DFT results

Task: estimate the SevenNet-0 (machine-learned potential) result for Sc2LuAlO6 (P-6m2).
Answer: lowest Γ-point phonon frequency excluding acoustic modes (imaginary reported as negative) -62.10 cm-1

Task: estimate the MACE-MPA-0+D3(BJ) (machine-learned potential) result for PbGe2SiO8 (P3m1, #156).
Answer: lowest Γ-point phonon frequency excluding acoustic modes (imaginary reported as negative) -169.8 cm-1

Task: estimate the PET-OMat-S (machine-learned potential) result for Pd7Cu3 (C2, #5).
Answer: lowest Γ-point phonon frequency excluding acoustic modes (imaginary reported as negative) 76.57 cm-1

Task: estimate the PET-OMat-S (machine-learned potential) result for FeAuNi2 (Pmma, #51).
Answer: lowest Γ-point phonon frequency excluding acoustic modes (imaginary reported as negative) 75.38 cm-1

Task: estimate the PBE result for delafossite CuInO2 (+2.25% biaxial strain in the (0001) plane, other dimensions held).
Answer: lowest Γ-point phonon frequency excluding acoustic modes (imaginary reported as negative) 120.2 cm-1

Task: estimate the revPBE result for MoSi2-type AlAu2 (I4/mmm, #139).
Answer: lowest Γ-point phonon frequency excluding acoustic modes (imaginary reported as negative) 89.75 cm-1

Q: What does SevenNet-0 (machine-learned potential) give for ordered MgGe0.5Si0.5O3 (R3, #146)?
A: The lowest Γ-point phonon frequency excluding acoustic modes (imaginary reported as negative) is 222.7 cm-1.

Task: estimate the MACE-MPA-0 (machine-learned potential) result for Ta2Si (I4/mcm) (-1% biaxial strain in the (100) plane).
Answer: lowest Γ-point phonon frequency excluding acoustic modes (imaginary reported as negative) 89.86 cm-1

Task: estimate the PBE result for In2AlN3 (Imm2, #44) (-3.6% uniaxial strain along [001]).
Answer: lowest Γ-point phonon frequency excluding acoustic modes (imaginary reported as negative) 110.1 cm-1

Q: What does PBE+D3(BJ) give for GeS2 (P42/nmc, #137) (-1.5% biaxial strain in the (001) plane)?
A: The lowest Γ-point phonon frequency excluding acoustic modes (imaginary reported as negative) is 41.06 cm-1, the mean clamped-ion dielectric constant is 6.287 and the n_avg (long-wavelength limit, mean over directions) is 2.507.
In experiments on unstrained GeS2 (amorphous), the refractive index is 2.1635 (at 532 nm).

Task: estimate the r2SCAN result for RbBiO2 (C2/c).
Answer: lowest Γ-point phonon frequency excluding acoustic modes (imaginary reported as negative) 59.09 cm-1

Q: What does PBE give for SnSi3C4 (P3m1) (+1.5% biaxial strain in the (0001) plane)?
A: The lowest Γ-point phonon frequency excluding acoustic modes (imaginary reported as negative) is 115.2 cm-1 and the mean clamped-ion dielectric constant is 7.882.

Task: estimate the PBE result for NaInO2 (R-3m, #166) (+2.4% biaxial strain in the (0001) plane, other dimensions held).
Answer: lowest Γ-point phonon frequency excluding acoustic modes (imaginary reported as negative) 122.5 cm-1, mean clamped-ion dielectric constant 4.093 and n_avg (long-wavelength limit, mean over directions) 2.023

Task: estimate the r2SCAN result for Ta2MoHg (Fm-3m, #225) (at 12 GPa).
Answer: lowest Γ-point phonon frequency excluding acoustic modes (imaginary reported as negative) 134.1 cm-1

Q: What does LDA give for ordered ZnS0.5Te0.5 (P3m1, #156)?
A: The lowest Γ-point phonon frequency excluding acoustic modes (imaginary reported as negative) is 48.84 cm-1.

Task: estimate the SevenNet-0 (machine-learned potential) result for Al4As3Sb (R3m).
Answer: lowest Γ-point phonon frequency excluding acoustic modes (imaginary reported as negative) 46.63 cm-1